{"compound": "Ti2PSe2", "system": "ultrathin sheet, bilayer, parallel stacking, Se over P", "method": "TM", "density of states within about 0.2 eV of the Fermi level [states/eV per atom]": 0.399}
{"compound": "HfBiSb", "space_group": "Pma2", "system": "2 + 2 superlattice", "method": "GGA-PBEsol", "formation energy [eV per atom]": -0.2}
{"compound": "Rb2InGaAs2H2", "space_group": "P3m1", "system": "1 + 1 superlattice", "method": "PET-OMAD-S (machine-learned potential)", "shear modulus (Hill average) [GPa]": 17.81, "Young's modulus (Hill average) [GPa]": 44.45, "highest zone-centre vibration of the computed cell [cm⁻¹]": 1584, "Poisson's ratio (Hill average)": 0.248, "longitudinal speed of sound in a polycrystal [km/s]": 3.491, "transverse speed of sound in a polycrystal [km/s]": 2.022}
{"compound": "Rh3Pt", "space_group": "I4/mmm, tetragonal", "method": "PBEsol+DMFT", "largest lasting moment of a d shell in the paramagnet [μB]": 0.160, "largest instantaneous moment of a d shell [μB]": 1.318, "mass enhancement of the quasiparticles": 1.202}